Simulation summary

Ta2AgAl5 (P4/mmm) was studied in SCAN, where its density of states N(E) averaged over approximately EF ± 0.4 eV equals 0.529 states/eV per atom.
The (001) surface of W4GaS8 (F-43m) (4.9 Å film) was studied in DFT (PBE), where its specific surface energy equals 0.4 J/m^2.
Within MS2, the (100) PtCuAl4 surface (I422) (12.3 Å film) is found to have a work function φ of 4.4 eV.
Sc3AlGaN5 (Cmcm) was studied in r2SCANh (remark: doubtful: it includes the strain energy of another functional's geometry), where its excess enthalpy over a mechanical mixture of I4/mmm Sc3Ga2N5 and I4/mmm Sc3Al2N5 equals -1.063 meV/atom.
Chlorine at the tellurium position (Cl(Te)) in Cd3ZnSe3Te (P3m1) (1 in 4) was studied in revPBE (remark: doubtful: it includes the strain energy of another functional's geometry), where its substitution energy equals 0.4 eV.
the (001) CoNiSi2 surface (P21) (13.3 Å film) was studied in DFT (PBEsol), where its computed Eg equals 0.0 eV.
Within DFT (PBE), Zn substituting for Al (next to 9 Al, 2 Mo and 3 Ru) in MoRuAl4 (Cmmm) (1 in 24) is found to have a density of states N(E) averaged over approximately EF ± 0.4 eV of 0.831 states/eV per atom.
Hf2Mo2CN (Cmmm) was studied in DFT (PBEsol), where its a-axis lattice constant equals 6.967 angstrom, its lattice constant b equals 7.618 angstrom and its length of lattice vector c equals 3.109 angstrom.
Ge5STe4 (Cm) was studied in DFT (PBEsol), where its enthalpy of formation equals -0.1 eV per atom.
Within DFT-LDA, a sheet of 1T-titanium diselenide (3 layers) is found to have a work function φ of 5.6 eV.
the (010) LiSbSe2 surface (Cm) (8.6 Å film) was studied in HSE06@PBE, where its electron affinity χ equals 4.4 eV.
Within PW91, a neutral Si-on-Ge antisite in CoNiGeSi (Pmn21) (32-atom cell) is found to have a density of states N(E) averaged over approximately EF ± 0.4 eV of 0.372 states/eV per atom.
Within RPBE+D3, the (10-10) surface of hcp Cd (P63/mmc) (10.2 Å film) (remark: doubtful: it includes the strain energy of another functional's geometry) is found to have a specific surface energy of 0.5 J/m^2. When Cd (phase not stated) is measured, the mean surface energy is 0.67 J/m² (573 K).
A neutral sulfur-site vacancy (V(S)) (site 1 of 2) in Sn4S4SeTe3 (R3m) (24-atom cell) was studied in DFT (PBEsol), where its density of states N(E) averaged over approximately EF ± 0.4 eV equals 0.337 states/eV per atom.
Within DFT (PBE), neutral bromine on the chlorine site (Br(Cl)) in a sheet of Ti2N2ClBr (24-atom cell, from the pure elements) is found to have a defect formation energy of 0.4 eV.
A sheet of Al2SeS (R3m) (1 layer) was studied in HSE06+D3(BJ), where its computed Eg equals 2.9 eV.
Within r2SCAN meta-GGA, indium at the lead position (In(Pb)) (site 2 of 2) in Pb4SnTe5 (R-3m) (25% In) is found to have an a-axis lattice constant of 4.527 angstrom, a length of lattice vector c of 56.39 angstrom, an average bond length at the dopant site (6 nearest neighbors) of 3.169 angstrom and a ΔV_atom/V_atom of -3.011 %.
Within DFT (PBE), the (11-20) ScInN2 surface (R-3m) (6.6 Å film) is found to have an electron affinity χ of 4.0 eV.
Within DFT-LDA, the (10-10) NiAs-type SnCu surface (P63/mmc) (3.5 Å film) is found to have a specific surface energy of 0.9 J/m^2.
Within HSE06 hybrid DFT, the (100) surface of KAgTe (P4/nmm) (14.2 Å film) is found to have a computed direct band gap of 1.628 eV.
the (11-20) Cs3HBr2 surface (P-6m2) (4.9 Å film) was studied in PBE+D3 (remark: doubtful: it includes the strain energy of another functional's geometry), where its specific surface energy equals 0.2 J/m^2.
N substituting for O (3-fold site) in monoclinic BaBiO3 (C2/m) (16.7% N) was studied in r2SCAN meta-GGA, where its a-axis lattice constant equals 10.53 angstrom, its lattice constant b equals 6.122 angstrom, its length of lattice vector c equals 6.182 angstrom, its average bond length at the dopant site (2 nearest neighbors) equals 2.113 angstrom and its ΔV_atom/V_atom equals -2.618 %.
Within PET-MAD-S 1.6 (machine-learned potential), the (11-20) CdZnTe2 surface (P3m1) (6.6 Å film) is found to have a specific surface energy of 0.3 J/m^2.
rhombohedral LN (R3c) was studied in HSE06@PBE, where its computed Eg equals 5.5 eV. Experimentally, it has an optical gap of 3.72 eV (single crystal, nominally pure, congruent composition (Li-deficient), optical transmission edge).
Within r2SCAN meta-GGA, the (11-20) surface of HfZr2S6 (P-3m1) (7.0 Å film) is found to have an electron affinity χ of 4.7 eV.
Within PW91, the (100) Li2AuNiO4 surface (I-4m2) (4.3 Å film) is found to have a computed Eg of 0.0 eV.
Within r2SCAN meta-GGA, IrPtSi2 (P21/m) is found to have a density of states N(E) averaged over approximately EF ± 0.2 eV of 0.120 states/eV per atom.
Within PET-OMAD-S+D3(BJ) (machine-learned potential), neutral tellurium on the molybdenum site (Te(Mo)) (next to 3 S and 3 Se) in Mo2SSe2Te (P3m1) (24-atom cell, from the pure elements) is found to have a defect formation energy of 5.0 eV.
the (11-20) SnSi3 surface (P3m1) (8.1 Å film, hydrogen-capped) was studied in HSE06 hybrid DFT, where its electron affinity χ equals 3.0 eV.
A sheet of MgBr2 was studied in r2SCAN meta-GGA, where its mean in-plane stiffness (2D Young's modulus) equals 30.20 N/m.
the (010) InGaN2 surface (Pmc21) (17.5 Å film) was studied in DFT (PBE) (remark: doubtful: it includes the strain energy of another functional's geometry), where its specific surface energy equals 1.4 J/m^2.
Within HSE03, a neutral sulfur-site vacancy (V(S)) (site 4 of 4) in Pb5Sn2S4Se3 (C2) (28-atom cell) (remark: doubtful: the step to a band edge, which was taken from another method's bands, may not hold here) is found to have a computed highest occupied to lowest unoccupied eigenvalue gap of 0.043 eV.